1. CuAlOSe (No. 129), mobile holes (h⁺): r²SCAN with spin–orbit coupling (remark: The undoped crystal's own electrons and holes change the coefficient by 10 μV/K or more up to 10²¹ per cm³ at 300 K, up to 10²¹ at 600 K and up to 10²¹ at 900 K, and the second set's often at heavier doping and lower temperature too. Those values hang on the overlap, and on giving electrons and holes the same relaxation time. r2SCAN can close a real gap. HSE06 gives these bands no gap) Seebeck coefficient at 300 K (doping 1e+18 per cm³) 39 μV/K, Seebeck coefficient at 300 K (doping 1e+19 per cm³) 39 μV/K, Seebeck coefficient at 300 K (doping 1e+20 per cm³) 39 μV/K, Seebeck coefficient at 300 K (doping 1e+21 per cm³) 37 μV/K
2. MgGa2GeN4 (No. 121), mobile holes (h⁺): r²SCAN with spin–orbit coupling Seebeck coefficient at 300 K (doping 1e+18 per cm³) 643 μV/K, Seebeck coefficient at 300 K (doping 1e+19 per cm³) 446 μV/K, Seebeck coefficient at 300 K (doping 1e+20 per cm³) 261 μV/K, Seebeck coefficient at 300 K (doping 1e+21 per cm³) 108 μV/K